Simulation summary

With DFT-PBEsol, we obtain for the band of the Si-O stretch of OH bonded to Si (mixed with the motion of the slab's own bonds; one mode per cell) at the reacting site before the step O-HfCl3* + MeOH → O-HfCl2(OMe)* + HCl (earlier: HfCl4 binds at O-H and loses Cl as HCl) on α-cristobalite SiO2(101) with 4.9 single silanols per nm² (1.6 nm² cell) (remark: not checked against measurements; rough, from few k-points) an infrared intensity per cell, sum of the two in-plane polarizations of 37 km/mol.